{"compound": "cubic trisodium antimonate", "space_group": "P-43n", "system": "under biaxial strain of -2% in the (111) plane", "method": "HSE06@PBE", "calculated smallest direct gap [eV]": 4.058}
{"compound": "trigonal HfSSe", "space_group": "P-3m1", "method": "PBE+D3(BJ)", "remark": "doubtful", "volume [Å³ per atom]": 22.9}
{"compound": "rhombohedral lanthanum sodium oxide LaNaO2", "space_group": "R-3m", "method": "GGA-PBEsol", "remark": "without LO-TO splitting", "top optical phonon [cm⁻¹]": 477}
{"compound": "rhombohedral NaAuC2N2", "space_group": "R-3", "system": "at a pressure of 10 GPa", "method": "r²SCAN", "volume [Å³ per atom]": 13.6}